DFT results

At the r²SCAN+rVV10 level, Pnma Fe3C(110) on P-3m1 SrMg2As2(10-11) shows a minimum distance across the interface d_min of 2.32 Å and an interfacial dipole of 1.66 eV.

According to r²SCAN+rVV10, Ni3S2(10-11) [R32] deposited on Ca4P2O(001) [I4/mmm] has a minimum distance across the interface d_min of 2.22 Å and an interfacial dipole of 1.48 eV.